Simulation summary

[r2SCAN+rVV10] YNi2Si2 [I4/mmm]: mean density of states in a window of roughly ±0.2 eV centred on EF = 0.584 states/eV per atom
[LDA] Cu2P [Fm-3m, cubic]: mean density of states in a window of roughly ±0.2 eV centred on EF = 0.369 states/eV per atom, average vF = 8.145 10⁵ m/s, arithmetic mean of the Voigt and Reuss shear moduli = 52.49 GPa, Young's modulus (Voigt–Reuss–Hill average) = 141.1 GPa, second-order elastic constant C11 = 203.7 GPa, second-order elastic constant C12 = 124.8 GPa
[TM] MoPd2 [I4/mmm, tetragonal]: mean density of states in a window of roughly ±0.2 eV centred on EF = 0.867 states/eV per atom, average vF = 2.039 10⁵ m/s
[HISS] Ni4GaAl3 [P4/mmm]: mean density of states in a window of roughly ±0.2 eV centred on EF = 0.275 states/eV per atom
[GAM] HfZrCSe [R3m, rhombohedral]: mean density of states in a window of roughly ±0.2 eV centred on EF = 0.126 states/eV per atom
[HSE06] TaNbAu [P4/nmm], on the lattice of TaNbPd: mean density of states in a window of roughly ±0.2 eV centred on EF = 0.520 states/eV per atom
[HSE06] Cu2Ga3 [P-3m1, trigonal], uniaxial [0001] strain of +0.75%: mean density of states in a window of roughly ±0.2 eV centred on EF = 0.329 states/eV per atom, energy difference ΔE with respect to the unstrained lattice = 0.318 meV/atom, applied uniaxial stress (σ > 0 for tension) = 0.919 GPa
[HSE03+SOC] TiP-type ZrAs [P63/mmc], started as P63/mmc: mean density of states in a window of roughly ±0.2 eV centred on EF = 0.250 states/eV per atom
[vdW-DF3-opt1] ordered Ta0.5Nb0.5Pd [P4mm, tetragonal], in the TaVPd2 lattice: mean density of states in a window of roughly ±0.2 eV centred on EF = 0.683 states/eV per atom, average vF = 4.010 10⁵ m/s
[LDA] TaTiCN [Pmm2]: mean density of states in a window of roughly ±0.2 eV centred on EF = 0.789 states/eV per atom, average vF = 2.697 10⁵ m/s
[r2SCAN] CaMg6La [P-6m2, hexagonal]: mean density of states in a window of roughly ±0.2 eV centred on EF = 0.799 states/eV per atom
[r2SCAN] Ti2Ru [P4/mmm, tetragonal]: mean density of states in a window of roughly ±0.2 eV centred on EF = 0.832 states/eV per atom, direction-averaged ωp = 4.023 eV, intraband plasma frequency ωp (E ∥ ab) = 4.382 eV, c-axis Drude plasma frequency = 3.185 eV, orientationally averaged ρλ figure of merit = 11.33 10⁻¹⁶ Ω m², ab-plane ρ × λ = 9.757 10⁻¹⁶ Ω m²
[WC] Pd6InSn [Fm-3m, cubic]: mean density of states in a window of roughly ±0.2 eV centred on EF = 0.645 states/eV per atom
[PBEsol] BaMgSi3 [I-4m2, tetragonal]: mean density of states in a window of roughly ±0.2 eV centred on EF = 0.333 states/eV per atom, direction-averaged ωp = 4.424 eV, intraband plasma frequency ωp (E ∥ ab) = 4.426 eV, c-axis Drude plasma frequency = 4.420 eV, orientationally averaged ρλ figure of merit = 18.93 10⁻¹⁶ Ω m², ab-plane ρ × λ = 18.61 10⁻¹⁶ Ω m²
[PBEsol] LaZnAl [Imm2], +1% biaxial strain in the (001) plane: mean density of states in a window of roughly ±0.2 eV centred on EF = 0.474 states/eV per atom, energy difference ΔE with respect to the unstrained lattice = 1.428 meV/atom, avg. in-plane stress (+ = tension) = 1.108 GPa
[SCAN] Ta3In [P4/mmm], +2.4% uniaxial strain along [001]: mean density of states in a window of roughly ±0.2 eV centred on EF = 0.527 states/eV per atom, average vF = 3.860 10⁵ m/s
[HSEsol] HfNi4Ga [Cmmm, orthorhombic]: mean density of states in a window of roughly ±0.2 eV centred on EF = 0.466 states/eV per atom
[LDA] LaBr2 [R3m], +2.4% biaxial strain in the (0001) plane (remark: doubtful: the average over energy may be far from the value at the Fermi level itself, and can even change the other way): mean density of states in a window of roughly ±0.2 eV centred on EF = 1.541 states/eV per atom
[LDA] Zr2Se [P-3m1, trigonal]: mean density of states in a window of roughly ±0.2 eV centred on EF = 0.394 states/eV per atom, average vF = 3.262 10⁵ m/s
[LDA] Y2SbTe [P4/mmm, tetragonal]: mean density of states in a window of roughly ±0.2 eV centred on EF = 0.360 states/eV per atom, average vF = 7.505 10⁵ m/s
[MS1] FePtNi [I4mm, tetragonal], +2.4% (110) biaxial strain: mean density of states in a window of roughly ±0.2 eV centred on EF = 0.613 states/eV per atom, average vF = 5.177 10⁵ m/s, DOS spin polarization near EF = -40.89 %, highest spin moment of any atom = 3.071 Bohr magnetons, energy difference ΔE with respect to the unstrained lattice = 9.722 meV/atom, avg. in-plane stress (+ = tension) = 4.794 GPa
[AM05+SOC] MgHf2Ir [Fm-3m, cubic]: mean density of states in a window of roughly ±0.2 eV centred on EF = 0.846 states/eV per atom, average vF = 2.573 10⁵ m/s
[PBEsol] Ta2NiIrPt2Zn2 [C222, orthorhombic], +1.6% (001) biaxial strain: mean density of states in a window of roughly ±0.2 eV centred on EF = 0.618 states/eV per atom, energy difference ΔE with respect to the unstrained lattice = 9.852 meV/atom, avg. in-plane stress (+ = tension) = 6.708 GPa
[HISS] CrB-type VB, uniaxial [010] strain of -0.8%: mean density of states in a window of roughly ±0.2 eV centred on EF = 0.189 states/eV per atom, average vF = 4.932 10⁵ m/s, energy difference ΔE with respect to the unstrained lattice = 1.299 meV/atom, applied uniaxial stress (σ > 0 for tension) = -6.071 GPa
[LDA] HgSnBiAs [I212121, orthorhombic]: mean density of states in a window of roughly ±0.2 eV centred on EF = 0.122 states/eV per atom
[SCAN] delta-Pd2Al3, -1% (11-20) biaxial strain: mean density of states in a window of roughly ±0.2 eV centred on EF = 0.214 states/eV per atom, energy difference ΔE with respect to the unstrained lattice = 3.024 meV/atom, avg. in-plane stress (+ = tension) = -3.055 GPa
[MS-PBEl] MnSi [Pm-3m]: mean density of states in a window of roughly ±0.2 eV centred on EF = 0.954 states/eV per atom, average vF = 4.018 10⁵ m/s
[PBEsol] HfTaCSb [P63mc]: mean density of states in a window of roughly ±0.2 eV centred on EF = 0.311 states/eV per atom, arithmetic mean of the Voigt and Reuss shear moduli = 96.40 GPa, Young's modulus (Voigt–Reuss–Hill average) = 244.5 GPa, second-order elastic constant C11 = 267.9 GPa, second-order elastic constant C12 = 118.9 GPa, second-order elastic constant C13 = 127.2 GPa
[r2SCAN] AgIn [Cmcm]: mean density of states in a window of roughly ±0.2 eV centred on EF = 0.308 states/eV per atom, direction-averaged ωp = 7.662 eV, orientationally averaged ρλ figure of merit = 10.79 10⁻¹⁶ Ω m²
[PBEsol] GeIn2S2Te2 [R3m], on the lattice of SnIn2S2Te2: mean density of states in a window of roughly ±0.2 eV centred on EF = 0.291 states/eV per atom
[r2SCAN+rVV10] PdNi2Tl [P4/mmm, tetragonal]: mean density of states in a window of roughly ±0.2 eV centred on EF = 0.772 states/eV per atom, average vF = 2.825 10⁵ m/s, DOS spin polarization near EF = -67.62 %, highest spin moment of any atom = 0.464 Bohr magnetons
[optB86b-vdW] TiGaSi [Cmcm]: mean density of states in a window of roughly ±0.2 eV centred on EF = 0.529 states/eV per atom